Calculated properties

Formula & Space group & Case & Method & Remark & Formation enthalpy [eV] \\
\hline
Sc4RuCu2Ga & R-3m & neutral Ga vacancy, 32-atom cell, from the pure elements & HSE06 hybrid DFT & doubtful: it includes the strain energy of another functional's geometry & 2.22 \\